Within BEEF-vdW on rev-vdW-DF2 geometries, an ordered monolayer of the carboxylic acid C9H18O2 (R-COOH → RCOO* + ½ H2, R = octyl) on clean Re(0001) (grafting density 4.36 molecules/nm², 2 per simulation cell) (remark: not checked against measurements) is found to have an average reaction energy per adsorbate (uncoated surface and gas as reference, negative = favourable) of -1.67 eV and a bare-substrate work function of 5.23 eV. An ordered monolayer of the carboxylic acid C9H18O2 (R-COOH → RCOO* + H*, R = octyl, H* on a surface anion) on pristine (001) facet of monoclinic-phase ZrO2 (grafting density 3.73 molecules/nm², 1 per simulation cell) was studied in r2SCAN+rVV10 on rev-vdW-DF2 geometries (remark: not checked against measurements; the surface may rebuild to a lower form; includes a rearrangement of the surface), where its average reaction energy per adsorbate (uncoated surface and gas as reference, negative = favourable) equals -3.09 eV. Within r2SCAN+rVV10 on rev-vdW-DF2 geometries, an ordered monolayer of the thiol C6H6S (R-SH → RS* + H*, R = phenyl, H* on a surface anion) on anatase-type TiO2 with a clean exposed (101) plane (grafting density 5.17 molecules/nm², 2 per simulation cell) (remark: not checked against measurements; not every molecule is bonded to the surface; protons moved, so the layer isn't quite the equation's product) is found to have an average reaction energy per adsorbate (uncoated surface and gas as reference, negative = favourable) of -0.88 eV. An ordered monolayer of the carboxylic acid C3H6O2 (R-COOH → RCOO* + ½ H2, R = ethyl) on clean Ni(111) (grafting density 4.81 molecules/nm², 1 per simulation cell) was studied in r2SCAN+rVV10 on rev-vdW-DF2 geometries (remark: not checked against measurements), where its average reaction energy per adsorbate (uncoated surface and gas as reference, negative = favourable) equals -1.31 eV and its bare-substrate work function equals 5.02 eV. An ordered monolayer of the amine C4H11N (R-NH2 → RNH2*, R = butyl) on clean Ir(111) (grafting density 5.24 molecules/nm², 1 per simulation cell) was studied in r2SCAN+rVV10 on rev-vdW-DF2 geometries (remark: not checked against measurements; a thicker slab probably binds a little more strongly), where its average reaction energy per adsorbate (uncoated surface and gas as reference, negative = favourable) equals -1.38 eV. An ordered monolayer of the phosphonic acid C6H7O3P (R-PO(OH)2 → RPO3H* + ½ H2, R = phenyl) on bare RuAl(110) (3.19 molecules per nm², 2 per cell) was studied in rev-vdW-DF2 (remark: not checked against measurements; r2SCAN+rVV10's magnetism here may be an artefact; a ring has leant over, and binds through its carbons), where its average reaction energy per adsorbate (uncoated surface and gas as reference, negative = favourable) equals -2.48 eV and its energy change per unit area on reaction of the gas with the uncoated surface (negative if energy is released) equals -7.9 eV/nm². Within BEEF-vdW on rev-vdW-DF2 geometries, an ordered monolayer of the thiol C11H25NS (R-SH → RS* + H*, R = 11-aminoundecyl, H* on a surface anion) on pristine (001) facet of monoclinic-phase HfO2 (grafting density 3.79 molecules/nm², 1 per simulation cell) (remark: not checked against measurements; the surface may rebuild to a lower form) is found to have an average reaction energy per adsorbate (uncoated surface and gas as reference, negative = favourable) of -1.68 eV. An ordered monolayer of the sulfonic acid C4H10O3S (R-SO3H → RSO3* + H*, R = butyl, H* on a surface anion) on bare GaN(10-10) surface (grafting density 2.43 molecules/nm², 2 per simulation cell) was studied in BEEF-vdW on rev-vdW-DF2 geometries (remark: not checked against measurements), where its average reaction energy per adsorbate (uncoated surface and gas as reference, negative = favourable) equals -3.71 eV. Within BEEF-vdW on rev-vdW-DF2 geometries, an ordered monolayer of the carboxylic acid C7H5F9O2 (R-COOH → RCOO* + H*, R = 1H,1H,2H,2H-perfluorohexyl, H* on a surface anion) on bare AlN(10-10) (2.59 molecules per nm², 2 per cell) (remark: not checked against measurements) is found to have an average reaction energy per adsorbate (uncoated surface and gas as reference, negative = favourable) of -4.80 eV. Within rev-vdW-DF2, an ordered monolayer of the carboxylic acid C13H10O2 (R-COOH → RCOO* + ½ H2, R = biphenyl-4-yl) on clean Pt(111) (grafting density 5 molecules/nm², 2 per simulation cell) (remark: not checked against measurements) is found to have an average reaction energy per adsorbate (uncoated surface and gas as reference, negative = favourable) of -0.89 eV, an energy change per unit area on reaction of the gas with the uncoated surface (negative if energy is released) of -4.5 eV/nm² and a bare-substrate work function of 5.99 eV. Within r2SCAN+rVV10 on rev-vdW-DF2 geometries, an ordered monolayer of the sulfonic acid C4H10O3S (R-SO3H → RSO3* + H*, R = butyl, H* on a surface anion) on bare tetragonal SrTiO3(001), TiO2-ended (2.2 molecules per nm², 2 per cell) (remark: not checked against measurements) is found to have an average reaction energy per adsorbate (uncoated surface and gas as reference, negative = favourable) of -3.30 eV. An ordered monolayer of the phosphonic acid C2H7O3P (R-PO(OH)2 → RPO3H* + ½ H2, R = ethyl) on clean Au(111) (grafting density 3.43 molecules/nm², 1 per simulation cell) was studied in r2SCAN+rVV10 on rev-vdW-DF2 geometries (remark: not checked against measurements; without the herringbone reconstruction), where its average reaction energy per adsorbate (uncoated surface and gas as reference, negative = favourable) equals -0.64 eV and its bare-substrate work function equals 5.26 eV. Within r2SCAN+rVV10 on rev-vdW-DF2 geometries, an ordered monolayer of the phosphonic acid C11H25O4P (R-PO(OH)2 → RPO3H* + H*, R = 11-hydroxyundecyl, H* on a surface anion) on uncoated rutile-phase SnO2(110) (grafting density 3.11 molecules/nm², 2 per simulation cell) (remark: not checked against measurements; sensitive to the slab's thickness; a proton has passed between the heads, so the equation gives their average form) is found to have an average reaction energy per adsorbate (uncoated surface and gas as reference, negative = favourable) of -4.65 eV. Within optB88-vdW on rev-vdW-DF2 geometries, an ordered monolayer of the phosphonic acid C2H7O3P (R-PO(OH)2 → RPO3H* + ½ H2, R = ethyl) on bare Rh(111) (4.02 molecules per nm², 1 per cell) (remark: not checked against measurements) is found to have an average reaction energy per adsorbate (uncoated surface and gas as reference, negative = favourable) of -1.81 eV. An ordered monolayer of C6H6O (R-OH → RO* + H*, R = phenyl, H* on a surface anion) on bare hexagonal La2O3(0001) (3.74 molecules per nm², 2 per cell) was studied in r2SCAN+rVV10 on rev-vdW-DF2 geometries (remark: not checked against measurements; includes a rearrangement of the surface), where its average reaction energy per adsorbate (uncoated surface and gas as reference, negative = favourable) equals -2.02 eV. Within r2SCAN+rVV10 on rev-vdW-DF2 geometries, an ordered monolayer of the amine C6H7N (R-NH2 → RNH2*, R = phenyl) on bare Ta(110) (4.35 molecules per nm², 2 per cell) (remark: not checked against measurements; not every molecule is bonded to the surface; a ring has leant over, and binds through its carbons) is found to have an average reaction energy per adsorbate (uncoated surface and gas as reference, negative = favourable) of -1.94 eV.